First-principles data

An O vacancy holding one H (charge 0; as H on metal; the missing O was bonded to 3 Ga; nearest metals Ga at 1.8 Å, Ga at 1.9 Å, Ga at 2.3 Å, Zn at 3.1 Å and Zn at 3.2 Å) in amorphous gallium zinc oxide with an atomic Ga:Zn ratio of 1:1 was studied in HSE06 on r2SCAN geometries (remark: not checked against measurements; a learned potential made the glass; this form is never the stable one in HSE06), where its standard deviation σ of the entire In, Ga and H hyperfine pattern in ESR equals 71.7 mT, its standard deviation of the full EPR spectrum due to In, Ga and H hyperfine splittings excluding the largest-contributing nucleus equals 27.7 mT and its normalized participation ratio of the spin density (~160-atom cell) equals 0.039. Substitutional Ir (Ir_C) in cubic diamond (C) (charge state +1) was studied in r2SCAN + T-matrix (remark: not checked against measurements), where its ν_res for phonon scattering equals 5.0 THz. Within DFT-r2SCAN, a free-standing 1.52 nm diameter [110] nanowire of RuAl (Pm-3m) (58 atoms per repeat, as Al29Ru29) (remark: this method missed its lab check on elements' work functions; magnetic here, unlike the bulk, perhaps spuriously) is found to have a Φ of 4.33 eV. Within ωB97M-V//r2SCAN+rVV10, the reaction Ru(EtCp)* + H2 → RuH* + EtCpH on hydroxylated monoclinic ZrO2(-111), with 4.5 bridging OH per nm², carrying the product of O-H* + Ru(EtCp)2 → O-Ru(EtCp)* + EtCpH (1.33 nm² cell) (remark: not checked against measurements; a lower path may exist; the precursor's own reaction is doubtful) is found to have a transition-state energy relative to the adsorbed state of 1.49 eV and a saddle-point energy relative to the isolated reactants of 1.27 eV.